DFT results

HSE06 predicts that hexagonal K3Ta3O6(BO3)2 (P-62m) has a calculated bandgap energy of 4.23 eV. Experiment gives K3Ta3O6(BO3)2 (P-62m) a band gap of 4.0 eV (powder, polymerisable complex gel synthesis).

HSE06 predicts that orthorhombic KLiHgCl4 (Ama2) has a calculated bandgap energy of 4.28 eV.

r²SCAN gives LiV4O5 (Immm) a calculated bandgap energy of 0.00 eV.

an optimally tuned hybrid predicts that AlCl2F (Immm) has a calculated bandgap energy of 9.11 eV.